Computed values

HfFeAl [Imma]; DFT-r2SCAN; net magnetization 0.35 T; P(E_F) 11 %
MnNbSe4 [#12]; r2SCAN+rVV10; net magnetization 0.34 T; P(E_F) 64 %